Within r²SCAN, rhombohedral Tm₄BS₃ in R3̄m is found to have a D_calc of 8.27 g/cm³ and a D(E_F) of 0.35 per eV per atom. Within r²SCANh, pyrochlore Lu₂V₂O₇ is found to have a theoretical VBM–CBM gap of 1.25 eV.